| Crystal | System | Method | Remark | ΔE‡ for the hop into a neighboring Ni vacancy [eV] |
|---|---|---|---|---|
| Pd_Ni in a-Ni55W45 | arithmetic mean over sites | RPBE on r2SCAN geometries | not checked against measurements; a learned potential made the glass; some hops end in hardly any well; only 2 sites gave a value; sites were chosen for an easy hop of the host's atom | 0.89 |